Simulation summary

Compound & Space group & Functional & m$_{e}$* [m0] & experiment \\
\hline
trigonal Cl1 H2 I1 O2 Sr2 & P3m1, No. 156 & DFT-r2SCAN & 0.43 & - \\
rhombohedral Ge1 I2 Lu2 & R$\bar{3}$m, No. 166 & r2SCAN+rVV10 & 0.35 & - \\
hexagonal Au1 S2 V1 & P6$_{3}$/mmc, No. 194 & DFT-r2SCAN & 0.40 & - \\
hexagonal Cr1 Ga1 La3 S7 & P6$_{3}$, No. 173 & DFT-r2SCAN & 5.50 & - \\
monoclinic C$_{12}$H$_{17}$N$_{3}$O$_{2}$S & Pc, No. 7 & r2SCAN+rVV10 & 4.20 & - \\
tetragonal H4 I1 P1 & P4/nmm, No. 129 & r2SCAN+rVV10 & 0.53 & - \\
tetragonal Al1 Ca1 O4 Y1 & I4mm, No. 107 & DFT-r2SCAN & 0.61 & - \\
tetragonal Er1 O4 V1 & I4$_{1}$/a, No. 88 & DFT-r2SCAN & 2.90 & - \\
triclinic Ag1 Li1 O14 S4 & P$\bar{1}$, No. 2 & DFT-r2SCAN & 8.60 & - \\
CsMgH3 & R-3m & DFT-r2SCAN & 0.41 & - \\
monoclinic Hf1 Na3 Se6 V2 & C2/m, No. 12 & DFT-r2SCAN & 41.00 & - \\
Ca$_{6}$Si$_{6}$O$_{17}$(OH)$_{2}$ xonotlite & P$\bar{1}$, No. 2 & DFT-r2SCAN & 0.53 & - \\
triclinic C$_{10}$H$_{24}$GaN$_{3}$ & P$\bar{1}$, No. 2 & r2SCAN+rVV10 & 1.60 & - \\
monoclinic K2 Np1 Pb1 S4 & P2/m, No. 10 & r2SCAN+rVV10 & 14.00 & - \\
monoclinic Cl5 In1 Mn1 Sn1 & C2/c, No. 15 & r2SCAN+U+rVV10 & 1.10 & - \\
trigonal Br1 Rh1 Te1 & P3m1, No. 156 & r2SCAN+rVV10 & 0.87 & - \\
monoclinic Al2 S2 Se2 Zn1 & Pm, No. 6 & DFT-r2SCAN & 0.24 & - \\
triclinic Br6 Cs1 Mn1 Se1 & P1, No. 1 & r2SCAN+U+rVV10 & 1.00 & - \\
AuAsS4 & P-1 & r2SCAN+rVV10 & 1.00 & - \\
monoclinic Br1 Mo1 O4 Sc1 & C2/m, No. 12 & DFT-r2SCAN & 1.50 & - \\
monoclinic Ca2 Mn1 O6 V1 & P2$_{1}$/m, No. 11 & r2SCAN+U & 1.80 & - \\
elpasolite K$_{2}$LiScF$_{6}$ & - & DFT-r2SCAN & 15.00 & - \\
trigonal S1 Zn1 & P3m1, No. 156 & HSE06+SOC & 0.25 & S1 Zn1 (phase not stated): electron mass 0.28 m_e (at Γ) \\
monoclinic C$_{10}$H$_{10}$O$_{4}$ & P2$_{1}$/c, No. 14 & r2SCAN+rVV10 & 3.00 & - \\
trigonal O6 Se1 Sr1 V1 & P$\bar{3}$1c, No. 163 & DFT-r2SCAN & 7.80 & - \\
CaZr4O9 & C2/m & DFT-r2SCAN & 1.30 & - \\
tetragonal O4 Sb1 V1 & I4$_{1}$md, No. 109 & DFT-r2SCAN & 0.38 & - \\
ErBiO4 & C2/c & DFT-r2SCAN & 0.35 & - \\
tetragonal Fe1 Ge2 O4 & P4$_{1}$22, No. 91 & r2SCAN+U & 0.79 & - \\
InIBr4 & C2/c & r2SCAN+rVV10 & 2.40 & - \\
triclinic C$_{13}$H$_{11}$Cl$_{2}$N & P$\bar{1}$, No. 2 & r2SCAN+rVV10 & 11.00 & - \\
rhombohedral ordered Rb$_{0.5}$K$_{0.5}$VCl$_{4}$ & R$\bar{3}$, No. 148 & r2SCAN+U+rVV10 & 16.00 & - \\